Calculated properties

Calculations on Y3Zn8Ga3 [Immm] with r2SCAN yield an elastic constant C11 of 165 GPa, an elastic constant C12 of 56.1 GPa, an elastic constant C13 of 35.4 GPa, an elastic constant C22 of 129 GPa, an elastic constant C23 of 56.6 GPa and an elastic constant C33 of 166 GPa.
With r2SCAN shifted to the HSE06 gap, we obtain for scheelite-type NaBiW2O8 [I-4] a refractive index perpendicular to the c axis at 589 nm of 2.24 and an index of refraction along c at a wavelength of 589 nm of 2.16.
With r2SCAN+rVV10, we obtain for Y5NiBi2 [Pnma] a V/N of 27 Å3/atom.
With r2SCAN, we obtain for WMnCo [Imma] (remark: With all its spins parallel, the crystal lies 130 meV per spin above this order in r2SCAN, which is far less than in the model. So its spins don't follow the model, and none of these values can be relied on) a site-averaged Mn spin moment (incl. induced contributions) of 2.81 μB.
With r2SCAN+U, we obtain for Sr6Mn5O15 [R32] a CBM effective mass of 4.40 m0.
Calculations on Ba2PbSi2O6(SO4) [Pnma] with r2SCAN yield an E above hull of 0.0 meV atom⁻¹, an atomization energy per atom of 5.66 eV per atom, a ρ_calc of 4.95 g/cm^3 and a formation energy with SOC of -2.667 eV per atom.
Calculations on Tl2HgSnTe4 [I-42m] with r2SCAN+rVV10 shifted to the HSE06 gap yield a zero-frequency electronic refractive index of 3.67, an ε∞ of 13.5, a 589 nm refractive index of 4.14, a static electronic birefringence of 0.248, a birefringence at 589 nm of 0.902 and a lowest photon energy with direct absorption coefficient α_dir ≥ 1 μm⁻¹ of 1.02 eV.
With HSE06, we obtain for K2Cd2SnTe4 [C2/m] a computed electronic band gap of 1.4 eV.
Calculations on TlNbO(P2O7) [P21/c] with r2SCAN yield an energy offset between the first and second valence bands of 0.00 eV.
Calculations on RbAgCu2Br4 [I222] with r2SCAN+rVV10 yield an E above hull of 45 meV atom⁻¹, an atomization energy per atom of 3.02 eV per atom and a ρ_calc of 4.65 g/cm^3.
With r2SCAN, we obtain for Co4Ga3Sn [R-3m] a plasma energy of 3.93 eV, a root mean square (RMS) electron velocity on the Fermi surface of 5.22 ×10⁵ m/s, an electrical resistivity times electron MFP of 17.1 ×10⁻¹⁶ Ω m², a ħω_p,min of 2.39 eV, a Drude plasma energy (maximum over directions) of 4.50 eV and a ρλ product along the best axis of 13.0 ×10⁻¹⁶ Ω m².
With r2SCAN, we obtain for MnCu4Au3 [Pmma] a DOS at the Fermi level (SOC included) of 0.29 per eV per atom.